DFT results

Formula, Symmetry, Theory, Remark, Result
wurtzite beryllium sulfide, -, r2SCAN, signs depend on the cell's orientation, r33^ion 1.06 pm/V; r13^ion -0.40 pm/V; r51^ion -0.33 pm/V
BaCrSeO₆, C2, r2SCAN and HSE06, -, elastic tensor component C46 -23.6 GPa
Hf₃Al₂, P4₂/mnm, r2SCAN, without LO-TO splitting, highest phonon wavenumber at q = 0 (without LO–TO splitting) 406 cm^-1
Sr2IrO4, I41/acd, r2SCAN, -, S11 + S12 at 0 K 3.84 1/TPa; elastic compliance S13 at 0 K -1.42 1/TPa; elastic compliance S33 at 0 K 5.20 1/TPa